Simulation summary

[r2SCAN meta-GGA] β-Ga2O3, substitutional aluminum on the gallium site, most favourable atomic arrangement for each defect charge (remark: not checked against measurements): relaxation volume ΔV_rel of the 0 charge state = -3.4 Å3, biaxial strain coefficient of the formation energy, (001) plane, tensile strain positive, charge state q = 0 = 56 meV/%, strain derivative of the defect formation energy under uniaxial tension along [100], charge state 0 = 11 meV/%